Computed values

crystal & space group & method & result \\
\hline
CsRbBr$_{2}$ & P4/mmm & an optimally tuned hybrid (PBE-based, with a spin-orbit correction) & calculated difference between the minimum direct gap and the fundamental gap with the optimally tuned hybrid functional 0.00 eV \\
RbLuW$_{2}$O$_{8}$ & C2/c & an optimally tuned hybrid (PBE-based, with a spin-orbit correction) & calculated difference between the minimum direct gap and the fundamental gap with the optimally tuned hybrid functional 0.00 eV \\
Mg$_{2}$ZrTiO$_{6}$ & R3 & an optimally tuned hybrid (PBE-based, with a spin-orbit correction) & calculated difference between the minimum direct gap and the fundamental gap with the optimally tuned hybrid functional 0.02 eV \\
barium thioaluminate & Ama2 & an optimally tuned hybrid (PBE-based, with a spin-orbit correction) & calculated difference between the minimum direct gap and the fundamental gap with the optimally tuned hybrid functional 0.03 eV \\
SrCaSi$_{2}$N$_{4}$ & P2$_{1}$ & an optimally tuned hybrid (PBE-based, with a spin-orbit correction) & calculated difference between the minimum direct gap and the fundamental gap with the optimally tuned hybrid functional 0.25 eV \\
zinc-blende ZnSe & F-43m & an optimally tuned hybrid (PBE-based, with a spin-orbit correction) & calculated difference between the minimum direct gap and the fundamental gap with the optimally tuned hybrid functional 0.00 eV \\
Cs$_{2}$NaTaS$_{4}$ & P2$_{1}$/m & an optimally tuned hybrid (PBE-based, with a spin-orbit correction) & calculated difference between the minimum direct gap and the fundamental gap with the optimally tuned hybrid functional 0.05 eV \\
rubidium beryllium phosphate & Pna2$_{1}$ & an optimally tuned hybrid (PBE-based, with a spin-orbit correction) & calculated difference between the minimum direct gap and the fundamental gap with the optimally tuned hybrid functional 0.00 eV \\
lithium tetrafluoroborate & Cmcm & an optimally tuned hybrid (PBE-based) & calculated difference between the minimum direct gap and the fundamental gap with the optimally tuned hybrid functional 0.01 eV; tuned percentage of short-range HF exchange 49.8 %; ⟨r²⟩ − ⟨r⟩² of the Wannier function used for tuning 1.14 Å² \\
HfMoO4(TeO3) & P3 & an optimally tuned hybrid (PBE-based, with a spin-orbit correction) & calculated difference between the minimum direct gap and the fundamental gap with the optimally tuned hybrid functional 0.18 eV \\
TlAgSe & Pnma & an optimally tuned hybrid (PBE-based, with a spin-orbit correction) & calculated difference between the minimum direct gap and the fundamental gap with the optimally tuned hybrid functional 0.09 eV \\
PbIF & P4/nmm & an optimally tuned hybrid (PBE-based, with a spin-orbit correction) & calculated difference between the minimum direct gap and the fundamental gap with the optimally tuned hybrid functional 0.00 eV \\
Ca$_{3}$PCl$_{3}$ & Pm-3m & an optimally tuned hybrid (PBE-based) & calculated difference between the minimum direct gap and the fundamental gap with the optimally tuned hybrid functional 0.00 eV; tuned percentage of short-range HF exchange 30.9 %; ⟨r²⟩ − ⟨r⟩² of the Wannier function used for tuning 3.82 Å² \\
rock-salt calcium selenide & Fm-3m & an optimally tuned hybrid (PBE-based, with a spin-orbit correction) & calculated difference between the minimum direct gap and the fundamental gap with the optimally tuned hybrid functional 1.12 eV \\
rubidium hexafluorophosphate & P6$_{3}$mc & an optimally tuned hybrid (PBE-based, with a spin-orbit correction) & calculated difference between the minimum direct gap and the fundamental gap with the optimally tuned hybrid functional 0.00 eV \\
CsRb$_{2}$OCl & I4/mcm & an optimally tuned hybrid (PBE-based, with a spin-orbit correction) & calculated difference between the minimum direct gap and the fundamental gap with the optimally tuned hybrid functional 0.00 eV \\
Th$_{2}$O$_{3}$Se & P4/nmm & an optimally tuned hybrid (PBE-based, with a spin-orbit correction) & calculated difference between the minimum direct gap and the fundamental gap with the optimally tuned hybrid functional 0.01 eV \\
monticellite (calcium magnesium orthosilicate) & Pnma & an optimally tuned hybrid (PBE-based) & calculated difference between the minimum direct gap and the fundamental gap with the optimally tuned hybrid functional 0.00 eV; tuned percentage of short-range HF exchange 35.5 %; ⟨r²⟩ − ⟨r⟩² of the Wannier function used for tuning 1.13 Å² \\
Rb$_{2}$AlS$_{2}$I & Ama2 & an optimally tuned hybrid (PBE-based, with a spin-orbit correction) & calculated difference between the minimum direct gap and the fundamental gap with the optimally tuned hybrid functional 0.08 eV \\
NaBiO2 & C2/c & an optimally tuned hybrid (PBE-based, with a spin-orbit correction) & calculated difference between the minimum direct gap and the fundamental gap with the optimally tuned hybrid functional 0.00 eV \\
alpha-aluminum phosphate & - & an optimally tuned hybrid (PBE-based) & calculated difference between the minimum direct gap and the fundamental gap with the optimally tuned hybrid functional 0.09 eV; tuned percentage of short-range HF exchange 39.3 %; ⟨r²⟩ − ⟨r⟩² of the Wannier function used for tuning 1.26 Å² \\
BaB$_{2}$S$_{2}$O$_{10}$ & P3$_{2}$21 & an optimally tuned hybrid (PBE-based, with a spin-orbit correction) & calculated difference between the minimum direct gap and the fundamental gap with the optimally tuned hybrid functional 0.00 eV \\
lithium calcium silicate & I-42m & an optimally tuned hybrid (PBE-based) & calculated difference between the minimum direct gap and the fundamental gap with the optimally tuned hybrid functional 0.49 eV; tuned percentage of short-range HF exchange 34.4 %; ⟨r²⟩ − ⟨r⟩² of the Wannier function used for tuning 1.01 Å² \\
Li2PO2N & Cmc21 & an optimally tuned hybrid (PBE-based) & calculated difference between the minimum direct gap and the fundamental gap with the optimally tuned hybrid functional 0.03 eV; tuned percentage of short-range HF exchange 32.2 %; ⟨r²⟩ − ⟨r⟩² of the Wannier function used for tuning 2.28 Å² \\
MgAl$_{2}$GeO$_{6}$ & R3 & an optimally tuned hybrid (PBE-based, with a spin-orbit correction) & calculated difference between the minimum direct gap and the fundamental gap with the optimally tuned hybrid functional 0.03 eV \\
K$_{2}$PbCr$_{2}$O$_{8}$ & R-3m & an optimally tuned hybrid (PBE-based, with a spin-orbit correction) & calculated difference between the minimum direct gap and the fundamental gap with the optimally tuned hybrid functional 0.06 eV \\
K$_{2}$SnGeF$_{6}$ & Pm & an optimally tuned hybrid (PBE-based, with a spin-orbit correction) & calculated difference between the minimum direct gap and the fundamental gap with the optimally tuned hybrid functional 0.09 eV \\
Tl4SiS4 & Cc & an optimally tuned hybrid (PBE-based, with a spin-orbit correction) & calculated difference between the minimum direct gap and the fundamental gap with the optimally tuned hybrid functional 0.28 eV \\
MgZn$_{2}$Se$_{3}$ & I-4m2 & an optimally tuned hybrid (PBE-based, with a spin-orbit correction) & calculated difference between the minimum direct gap and the fundamental gap with the optimally tuned hybrid functional 0.00 eV \\
Cs$_{3}$Ag$_{3}$Bi$_{2}$ & R-3m & an optimally tuned hybrid (PBE-based, with a spin-orbit correction) & calculated difference between the minimum direct gap and the fundamental gap with the optimally tuned hybrid functional 0.34 eV \\
Bi(OH)F2 & P1 & an optimally tuned hybrid (PBE-based, with a spin-orbit correction) & calculated difference between the minimum direct gap and the fundamental gap with the optimally tuned hybrid functional 0.22 eV \\
BiCdO$_{2}$Cl & P2$_{1}$/m & an optimally tuned hybrid (PBE-based, with a spin-orbit correction) & calculated difference between the minimum direct gap and the fundamental gap with the optimally tuned hybrid functional 0.13 eV \\